Calculated properties

Task: estimate the PBE+D3(BJ) result for Mo3WSe8 [Imm2] (+1.2% biaxial strain in the (010) plane).
Answer: direction-averaged hole mass m_h (harmonic mean) 0.823 mₑ, strain energy per atom 3.679 meV/atom and avg. in-plane stress (+ = tension) 2.568 GPa

Q: What does r²SCAN give for Mg₃Zn₃SSe₅ [#8] (+2.25% biaxial strain in the (001) plane)?
A: The direction-averaged hole mass m_h (harmonic mean) is 0.452 mₑ, the strain energy per atom is 8.000 meV/atom and the avg. in-plane stress (+ = tension) is 2.377 GPa.

Task: estimate the GGA-PBEsol result for stannic oxide [#180] (at 4 GPa) (remark: doubtful).
Answer: direction-averaged hole mass m_h (harmonic mean) 6.943 mₑ

Q: What does LDA give for LiCaP [#189]?
A: The direction-averaged hole mass m_h (harmonic mean) is 0.308 mₑ.